Calculated properties

1. monoclinic CuAg$_2$S$_2$ in P2$_1$/c, at p = 8 GPa: PET-OMat-S (machine-learned potential) average volume per atom 16.6 Å³ per atom
2. monoclinic AgKCl$_3$ in C2/c: DFT (r2SCAN) average volume per atom 27.7 Å³ per atom